DFT results

| Crystal | Space group | System | Method | Remark | Result |
|---|---|---|---|---|---|
| ZnTe | F-43m | cleavage fracture on (111) planes, interlayer spacing 2.65 Å at the cut, Zn termination on one face and Te on the other | r2SCAN meta-GGA | may depend on the slab's thickness | ideal work of separation (rigid, fully separated) 1.966 J/m2 |
| Cu | Fm-3m | cleavage through a sheet of Zn on Cu sites in the (100) plane, 3.92 Zn per nm² or 1 per 4 primitive cells of the plane, neutral cell, cut between atomic planes 1.79 Å apart | r2SCAN meta-GGA | - | unrelaxed separation energy at an opening displacement of 2.2 Å 3.014 J/m2; ideal work of separation (rigid, fully separated) 3.344 J/m2 |